DFT results

According to RPBE//rev-vdW-DF2, the reaction Cu(hfac)(cod)(g) + 1/2 H2(g) → Cu(s) + Hhfac(g) + cod(g) (Hhfac: hexafluoroacetylacetone (enol), cod: 1,5-cyclooctadiene, hfac: hexafluoroacetylacetonate) (remark: this method missed its lab check, putting depositions too far uphill) has a reaction energy (electronic) of -0.27 eV, a Gibbs free energy change at 200 °C for gaseous reactants and products each at 1 bar of -0.74 eV, a Gibbs free energy change at 300 °C for gaseous reactants and products each at 1 bar of -0.85 eV and a Gibbs free energy change at 400 °C for gaseous reactants and products each at 1 bar of -0.95 eV.
According to RPBE//rev-vdW-DF2, the reaction Ir(CH2CHCH2)(CO)3(g) + 3/4 N2H4(g) → Ir(s) + 3/2 C2H4(g) + 3 CO(g) + H2(g) + 3/4 N2(g) (remark: this method missed its lab check, putting depositions too far uphill) has a reaction energy (electronic) of 1.57 eV, a Gibbs free energy change at 200 °C for gaseous reactants and products each at 1 bar of -1.90 eV, a Gibbs free energy change at 300 °C for gaseous reactants and products each at 1 bar of -2.52 eV and a Gibbs free energy change at 400 °C for gaseous reactants and products each at 1 bar of -3.14 eV.
At the optB88-vdW//rev-vdW-DF2 level, the reaction 1/2 Co2(CO)8(g) + 4 N2O(g) → Co(s) + 4 CO2(g) + 4 N2(g) (remark: this method missed its lab check, putting depositions too far uphill) shows a reaction energy (electronic) of -10.90 eV, a Gibbs free energy change at 200 °C for gaseous reactants and products each at 1 bar of -13.22 eV, a Gibbs free energy change at 300 °C for gaseous reactants and products each at 1 bar of -13.67 eV and a Gibbs free energy change at 400 °C for gaseous reactants and products each at 1 bar of -14.12 eV.
According to r2SCAN+rVV10//rev-vdW-DF2, the reaction WCl5(g) + 5/2 CH3OH(g) → W(s) + 5/2 HCHO(g) + 5 HCl(g) (remark: this method missed its lab check, putting depositions too far uphill) has a reaction energy (electronic) of 4.09 eV, a Gibbs free energy change at 200 °C for gaseous reactants and products each at 1 bar of 0.94 eV, a Gibbs free energy change at 300 °C for gaseous reactants and products each at 1 bar of 0.43 eV and a Gibbs free energy change at 400 °C for gaseous reactants and products each at 1 bar of -0.09 eV.